Calculated properties

* MnIO2 in R-3m: r²SCAN+U magnitude of ms(Mn) with SOC 4.12 μB
* cubic BaRhSb in P213: r²SCAN+rVV10 nearest-neighbour Rh–Sb distance 2.53 angstrom, nearest-neighbour Ba–Rh distance 3.23 angstrom
* Cs2VF6 in Cmcm: r²SCAN+U magnetic moment per atom 0.11 μB per atom
* trigonal AgF6LiPd in P-31c: r²SCAN shifted to the HSE06 gap static refractive index n(0) 2.19, electronic contribution to the dielectric constant 4.82, index of refraction at 589 nm 3.26, long-wavelength birefringence 0.128, optical anisotropy Δn (589 nm) 0.458, energy at which direct absorption first reaches 1 per micrometre 2.20 eV